First-principles data

C24H24N2O8 (P-1) | r²SCAN+rVV10 | energy above hull 171 meV/atom | cohesive energy 5.05 eV/atom | density 1.51 g/cm³
monoclinic C16H14Br2N2 (P21/c, No. 14) | r²SCAN+rVV10 | energy above hull 291 meV/atom | cohesive energy 4.94 eV/atom | density 1.85 g/cm³
trigonal BaCaVF6 (P-31c, No. 163) | r²SCAN+U | formation energy -3.75 eV/atom
rhombohedral Sn5Te6 (R-3m, No. 166) | r²SCAN+rVV10 | interband ε2 (0.5 eV) 48 | interband ε2 (0.75 eV) 16 | interband ε2 (1 eV) 6.0 | interband ε2 (1.25 eV) 4.8 | interband ε2 (1.5 eV) 13 | interband ε2 (2 eV) 45
MoMnNi2P4 (Pmm2) | r²SCAN | volume 13.0 Å³/atom
monoclinic Ca3Ni4Cu2 (C2/m, No. 12) | r²SCAN | width of hyperbolic range 0.00 eV | mean interband ε2 from 800 to 2500 nm 32
monoclinic Y3Mg2Zn2 (C2/m, No. 12) | r²SCAN | width of hyperbolic range 0.00 eV | mean interband ε2 from 800 to 2500 nm 28
cubic CmPt2 (Fd-3m, No. 227) | r²SCAN | net moment 0.00 μB per formula unit
rhombohedral ordered Ba3As0.5P1.5 (R3, No. 146) | r²SCAN+rVV10 | elastic constant (C15) 0.3 GPa
triclinic Ag4P3Se4 (P-1, No. 2) | r²SCAN shifted to the HSE06 gap | theoretical onset above band gap 0.20 eV | onset of direct absorption at 10 per μm 2.66 eV | direct absorption at 589 nm 1.2 per μm | efficiency of an ideal solar cell 0.5 μm thick by direct absorption 18.3 %
trigonal Ba3Fe2RuO9 (P-3m1, No. 164), 99Ru Mössbauer spectrum | r²SCAN | isomer shift against Ru metal (Ru) 0.20 mm/s | quadrupole coupling (Ru) -0.15 mm/s | field gradient Vzz (Ru) -1.87 ×10²¹ V/m² | field gradient's asymmetry (Ru) 0.00
orthorhombic Rb2NiCrS4 (Fddd, No. 70) | r²SCAN+rVV10 | electron mass (along b) 3.4 m_e | electron mass (along a) 5.4 m_e | electron mass (along c) 9.0 m_e